First-principles data

When the H_i–N_i complex in monoclinic HfO2 (P2_1/c, #14) (total spin moment of 1 μB in the +1 charge state and 0 μB in the 0 charge state, with a metastable structure in the 0 charge state) is calculated with HSE06 + one-dimensional multiphonon theory (remark: one charge is never the lowest (negative U); other routes probably dominate; such values missed their lab check badly, and real capture can be far faster), the direct nonradiative multiphonon electron capture cross section at room temperature, initial charge state +1 is 1e-21 cm², the direct nonradiative multiphonon electron capture cross section at T = 150 K, initial charge state +1 is 6.4e-23 cm², the direct nonradiative multiphonon electron capture cross section at T = 450 K, initial charge state +1 is 1.8e-20 cm², the electron capture coefficient C_n at room temperature by direct multiphonon capture, initial charge state +1 is 9.8e-15 cm³/s and the thermal activation energy of σ_n near 300 K, electron capture at q = +1 is 0.16 eV.

We ran HSE on Sn on Si's site in 4H-SiC (P63mc) (on the 2b site with 4 C neighbours at a mean 1.89 Å, with the pure elements as reservoirs) (remark: not checked against measurements) and found that its formation energy ΔE_f with the Fermi level at the center of the bandgap is 2.98 eV, its energetically most favorable charge state, Fermi level halfway between VBM and CBM is 0.00 e and its E_form at the VBM (q = 0) is 2.98 eV.

When tin on the gallium site with added hydrogen near the interface of a-Al2O3 on a-InGa3Zn2O8 (0.7 Å into the a-InGa3Zn2O8 from interface 1) is calculated with HSE (remark: one site in one model), the net spin polarization N↑ − N↓ in charge state 0 is 0.00 μB.

We ran RPBE on rescaled r2SCAN geometries on an unsupported nanowire of diameter 1.04 nm with its axis along [111], made of RhSi (P2_13, #198) (54-atom Rh27Si27 repeat unit, axial transport at 300 K) (remark: not checked against measurements; partly reconstructed from the ideal cut) and found that its conductance in the ballistic limit (Fermi energy shifted by -0.2 eV) is 1.53 G₀, its conductance in the ballistic limit (Fermi energy shifted by -0.1 eV) is 1.02 G₀, its conductance in the ballistic limit (Fermi energy shifted by +0.1 eV) is 1.32 G₀ and its conductance in the ballistic limit (Fermi energy shifted by +0.2 eV) is 1.64 G₀.

We ran HSE on WAlB MAB phase (remark: not checked against measurements) and found that its A_FS (sum of spin-up and spin-down) is 12.6 Å⁻², its mean Fermi velocity v_F is 6.37 ×10⁵ m/s and its density of states at the Fermi level is 0.157 states/(eV atom).

When the aqueous conversion of [Cu(HS)(H2O)4]⁺ (square pyramidal, doublet) to [Cu(HS)(H2O)5]⁺ (octahedral, doublet) (balanced by liquid water; ligand, in any protonation state: sulfide) is calculated with ωB97M-V/SMD//B3LYP-D4 with no outer waters (remark: not checked against measurements), the standard Gibbs energy change at 25 °C is 1.9 kJ/mol.

We ran r2SCAN+rVV10//rev-vdW-DF2 on the reaction Al(iPr-amd)(CH3)2* → Al(CH3)2* + iPr-amd* on Al/Ni-terminated NiAl(110) (iPr-amd: N,N'-diisopropylacetamidinate) (remark: the same calculation in rev-vdW-DF2 missed its lab check) and found that its activation barrier relative to the adsorbed reactant is 0.04 eV and its E_a,app (from the gas-phase reactant) is -0.83 eV.

We ran rev-vdW-DF2 on the reaction Ru(CH2CHCHCH2)(PhEt)(g) + 8 H2(g) → Ru(s) + 4 C2H4(g) + 4 CH4(g) (PhEt: ethylbenzene) (remark: this method missed its lab check, putting depositions too far uphill) and found that its reaction energy from total electronic energies is -3.66 eV, its reaction free energy at 200 °C with each gas at 1 bar is -2.96 eV, its reaction free energy at 300 °C with each gas at 1 bar is -3.03 eV and its reaction free energy at 400 °C with each gas at 1 bar is -3.06 eV.